Computed values

polar Pca2_1 ZrO2(001) slab between the Ti faces of two TiC(111) electrodes shorted together, thickness: 8 cation planes, electrodes: TiC (B1) strained to the film, model: abrupt single-domain, P reference: cubic fluorite by r²SCAN+rVV10 (remark: not checked against measurements) -> second in-plane principal strain ε2 of the electrode lattice-matched to the film (tension positive) -0.6 %, maximum in-plane principal strain applied to the electrode to match the film (positive for tension) -0.4 %
zinc-blende ZnS [F-43m, no. 216], hydrogen interstitial complexed with silver on the zinc site, charge 0, C3v symmetry, local vibrational mode: the 4th highest of 4, mostly of atoms other than the defect's H, in a phonon gap by DFT-r2SCAN -> squared amplitude of the normalised mass-weighted eigenvector on one S atom at a distance of 1.37 Å from the defect H 0.68, modal KE fraction (nearby Zn, maximum of 3 values) 0.06, normalized kinetic energy distribution (KED) weight of the Zn atom contributing 2nd most to the mode out of 3 nearby 0.06, normalised kinetic energy distribution (KED) weight of the Zn atom contributing 3rd most to the mode out of 3 nearby 0.05, KE(defect H)/KE(mode) 0.02
α-quartz SiO2 (10-10) slab, vicinal silanol coverage 7.6 nm⁻², etch step (*O)3SiF + Cl2(g) → (*O)2SiClF + *OCl (Cl2 breaking the Si-O back bond), 1.31 nm² surface cell by transition-state theory on HSE06-D3(BJ)//r²SCAN+rVV10 (remark: r2SCAN+rVV10 missed its lab check on barriers; a lower path may exist; the reference surface relaxed to a lower form) -> base-10 logarithm of the reaction rate in s⁻¹ per unoccupied site, starting from the gaseous reactant at 1 Torr and 25 °C -62.9, base-10 logarithm of the reaction rate in s⁻¹ per unoccupied site, starting from the gaseous reactant at 1 Torr and 250 °C -34.8, base-10 logarithm of the reaction rate in s⁻¹ per unoccupied site, starting from the gaseous reactant at 1 Torr and 600 °C -19.7, common logarithm of the rate coefficient in s⁻¹ for crossing the barrier from the adsorbed state at 25 °C -58.0, common logarithm of the rate coefficient in s⁻¹ for crossing the barrier from the adsorbed state at 250 °C -28.0, common logarithm of the rate coefficient in s⁻¹ for crossing the barrier from the adsorbed state at 600 °C -11.9
amorphous-phase GeSe, reaction Ge-Ge + NH3 → Ge-NH2 + H-Ge of one molecule with one Ge-Ge bond, typical-bond average, N = 3 by r²SCAN+rVV10 (remark: this method missed its lab check on reaction energies; a learned potential made the glass; many such bonds gave no path; at some sites the attacked bond doesn't fully break; at some sites it includes a lasting rearrangement of the glass) -> net reaction energy E_rxn (reference: molecule in vacuum and empty glass matrix, negative values favorable) 1.74 eV
the gas-phase protolysis Ta(NH2)2F3 + NH3 → Ta(NH2)3F2 + HF by transition-state theory with Eckart tunneling on PBE0-D3(BJ)//ωB97X-D3(BJ) (remark: the same calculation in ωB97M-V missed its lab check on rates) -> base-10 logarithm of the limiting high-pressure rate constant k∞ in cm³ molecule⁻¹ s⁻¹ at 100 °C -22.2, base-10 logarithm of the limiting high-pressure rate constant k∞ in cm³ molecule⁻¹ s⁻¹ at 200 °C -19.9, base-10 logarithm of the limiting high-pressure rate constant k∞ in cm³ molecule⁻¹ s⁻¹ at 300 °C -18.8, base-10 logarithm of the limiting high-pressure rate constant k∞ in cm³ molecule⁻¹ s⁻¹ at 400 °C -17.9
In-Ga-O in the amorphous phase (In:Ga at. ratio 1:5), O atom (bonded to 1 In and 2 Ga; 3.43 Å from the defect) at an O vacancy with two H 4.2 and 7.2 Å away (charge +2; as one H on metal and a hydroxyl; the missing O was bonded to 3 Ga; the metals nearest to the vacant site are Ga at 1.9 Å, Ga at 2.2 Å, Ga at 2.3 Å, Ga at 3.0 Å and Ga at 3.0 Å) by DFT-r2SCAN (remark: such values missed their lab check; a learned potential made the glass) -> nuclear quadrupole coupling constant C_Q of ¹⁷O 5.55 MHz, EFG asymmetry parameter η 0.29
wurtzite BeO, hydrogen interstitial complexed with a vacant oxygen site, charge -1, Cs symmetry, local vibrational mode: the 3rd highest of 3 by RPBE at r²SCAN's lattice -> harm. freq. 1473 cm^-1
the first transition state in the aqueous cleavage of the Si-O bond of Si(OSiH3)3-OH (a cluster model of SiO2) by water (helped by NH3), 3 further explicit waters, etchant at 1 mol/L, associative path; at this point: Si-O forms by B3LYP-D4/C-PCM -> distance between the central Si and the leaving O 1.632 Å, magnitude of the imaginary wavenumber 105 cm^-1, r(Si–O, forming) 2.222 Å, angle of the bond being formed to the leaving-group bond 86 °
polar Pca21 HfO2 containing 12.5 La atoms per 100 cation sites and 3.12 compensating vacancies per 100 O sites (dopants successively filling adjacent cation sheets normal to [001]), cell and ions relaxed to zero stress, Hf28La4O62 cell, single-domain state, 1 along the long axis, 3 along P measured from the fluorite phase by DFT-HSE06 (remark: not checked against measurements; the polar phase is strongly distorted) -> stiffness tensor element c11 349 GPa, stiffness tensor element c22 395 GPa, stiffness tensor element c33 362 GPa, stiffness tensor element c23 127 GPa, stiffness tensor element c13 108 GPa, stiffness tensor element c12 135 GPa
InGaZnO4 (R3m) with I on 2.78% of the O sites (1.4×10²¹ cm⁻³), crystal with Ga and Zn in separate layers, periodic array of neutral dopants, site beside 1 Ga and 3 Zn, at the undoped r2SCAN lattice, no spin-orbit coupling by LAK on r²SCAN geometries (remark: not checked against measurements; the valence band edge is ill-defined) -> doping-induced shift of the lowest sublevel of the split valence band edge -0.335 eV, spectral weight of the lowest VBM-derived level 30 %, doping-induced shift of the second-lowest sublevel of the split valence band edge 0.006 eV, spectral weight w of the second-lowest-lying state split from the VB edge 46 %
AlN, native nitrogen interstitial, total magnetization (μB): 0 for q = +3, 1 for q = +2 by DD-r²SCAN + one-dimensional multiphonon theory with HSE06 coupling (remark: the carrier changes its orbital on the way; the repulsion is overstated; such values missed their lab check badly, and real capture can be far faster) -> direct multiphonon hole capture cross-section at room temperature, charge state +2 1.8e-24 cm²
Ga-Zn-O in the amorphous phase (Ga:Zn at. ratio 1:1), nearest metal to an H on metal at an O vacancy holding one H (charge -1; with two electrons trapped on metals) by r²SCAN ΔSCF (remark: not checked against measurements; a learned potential made the glass; some sites may ionize in a larger cell; some sites aren't minima in HSE06; some sites include a lasting rearrangement of the glass) -> 1-sigma scatter of the Zn 2p core-electron binding energy shift (ΔCEBE) across 11 sites where the atom concerned is zinc 0.31 eV
cyclo[CCH(O)CH2CH2CCHCHCH2](ads) on Rh(100) by RPBE//rev-vdW-DF2 (remark: the same calculation in rev-vdW-DF2 missed its lab check) -> formation energy relative to H2O(g), CH4(g) and H2(g) 10.05 eV
MgO, rhenium on the magnesium site, lowest formation energy configuration for each q by DD-r²SCAN (remark: the supercell may bias an open shell's anisotropy; not checked against measurements) -> slope of defect formation energy vs. (001) biaxial tensile strain, charge state +2, Fermi level at VBM -94 meV/%, linear coefficient of E_f(ε) for uniaxial stress in the [110] direction, ε > 0 in tension, charge state +2, εF at the VBM -44 meV/%
cubic Ga3AlP4 [P-43m, no. 215], bismuth on the aluminum site, chemically ordered alloy by DD-RSH-CAM (remark: spin-orbit coupling matters here, and is left out) -> charge-state transition level (+/2+) referenced to the VBM 0.78 eV, charge-state transition level (+/2+) under the CBM 1.60 eV, charge-state transition level (0/+) referenced to the VBM 1.33 eV, charge-state transition level (0/+) under the CBM 1.05 eV
amorphous 1:1:4 indium-gallium-zinc oxide, O atom (bonded to 2 Ga and 2 Zn; to 2 Ga and 1 Zn without the defect; 3.76 Å from the defect) at interstitial H (charge +1; as a hydroxyl; nearest metals Zn at 2.3 Å, Ga at 2.4 Å, Zn at 2.5 Å, Ga at 2.6 Å and Zn at 3.1 Å) by HSE06 on r²SCAN geometries (remark: such values missed their lab check; a learned potential made the glass; includes a lasting rearrangement of the glass) -> nuclear quadrupole coupling constant C_Q of ¹⁷O 4.48 MHz